{"compound": "Ti8WSb2", "space_group": "Immm, No. 71", "method": "DFT (r2SCAN)", "magnetic moment [μ_B/atom]": 0.00}
{"compound": "K2UPuS4", "space_group": "P2/m, No. 10", "method": "r2SCAN+rVV10", "magnetic moment [μ_B/atom]": 1.00}
{"compound": "La4P3", "space_group": "R-3m, No. 166", "method": "r2SCAN+rVV10", "magnetic moment [μ_B/atom]": 0.06}
{"compound": "K3Cu2O4", "space_group": "Cmcm", "method": "DFT (r2SCAN)", "magnetic moment [μ_B/atom]": 0.00}